First-principles data

Ga5 Ti2 (P4/mbm, tetragonal) | PET-OMat-S (machine-learned potential) | incompressibility: 85 GPa
Cu1 Se2 Y1 (P2/m, monoclinic) | PET-OMat-S (machine-learned potential) | incompressibility: 53 GPa